DFT results

compound & space group & functional & result \\
\hline
Be₃Hg₂Se₃Te₂ & Cm & r2SCAN meta-GGA & mean distance from Be to its 4 nearest neighbours 2.369 Å \\
MgBeCdSe3 & Cc & HSE06 hybrid DFT & mean distance from Be to its 4 nearest neighbours 2.261 Å; mean distance from Mg to its 4 nearest neighbours 2.562 Å \\